First-principles data

Calculations on KNbO3 in P4mm (+1% biaxial strain in the (110) plane) with hybrid DFT (HSE06) yield a computed smallest direct gap of 3.823 eV, an energy relative to the unstrained cell of 1.542 meV/atom and a mean in-plane stress, positive in tension of 2.190 GPa.
Calculations on MgZnS2 in P-4m2 (-0.75% biaxial strain in the (001) plane) with DFT-PBEsol yield a computed smallest direct gap of 2.559 eV.
With DFT (r2SCAN), we obtain for PbTaNO₂ in Imma, orthorhombic (fixed BaTaNO₂ cell) a computed smallest direct gap of 1.225 eV.
Calculations on Ce₂ZrO₆ in P-3m1, trigonal with DFT (r2SCAN) yield a computed smallest direct gap of 2.058 eV.
With vdW-DF2, we obtain for CsNaZnS₂ in C2/c, monoclinic a computed smallest direct gap of 2.475 eV.
With hybrid DFT (HSE06), we obtain for tetragonal barium tungstate (uniaxially strained by -2.4% along [001]) a computed smallest direct gap of 6.348 eV, an energy relative to the unstrained cell of 2.067 meV/atom and a uniaxial stress, positive in tension of -1.452 GPa.
With Hartree-Fock, we obtain for C₂₄H₁₈N₆ in P-1, triclinic a computed smallest direct gap of 5.447 eV.
Calculations on PdPtSe₂O₆ in P-1, triclinic with hybrid DFT (HSE06) yield a computed smallest direct gap of 2.946 eV.
Calculations on TaMnCoAl in F-43m, cubic (+1.6% (110) biaxial strain) with HSE03 yield a computed smallest direct gap of 1.080 eV.
With HSE06+D3, we obtain for HfSn₂S₄Se₂ in Cm, monoclinic a computed smallest direct gap of 1.982 eV.
Calculations on ordered Fr₄Hf₀.₅Zr₀.₅Te₄ in Amm2, orthorhombic with hybrid DFT (HSE06) yield a computed smallest direct gap of 2.929 eV.
Calculations on C₁₆H₁₄IN₃S₂ in P1, triclinic (at 3 gigapascals) with HSE06+D3(BJ) yield a computed smallest direct gap of 3.516 eV.
Calculations on MgSn₂Br₆ in C2/m, monoclinic with HLE17 yield a computed smallest direct gap of 3.718 eV.
Calculations on ordered KZr₀.₅Ti₀.₅O₃ in Cm, monoclinic (uniaxially strained by -0.8% along [100]) with hybrid DFT (HSE06) yield a computed smallest direct gap of 4.086 eV, an energy relative to the unstrained cell of 0.292 meV/atom and a uniaxial stress, positive in tension of -0.873 GPa.
Calculations on Na₂YSbO₄ in P2/m, monoclinic with hybrid DFT (HSE06) yield a computed smallest direct gap of 2.708 eV and a hole mass (harmonic mean over directions) of 0.935 m_e.
Calculations on Mg₂CdBN₃ in P6₃/mmc, hexagonal with hybrid DFT (HSE06) yield a computed smallest direct gap of 0.711 eV.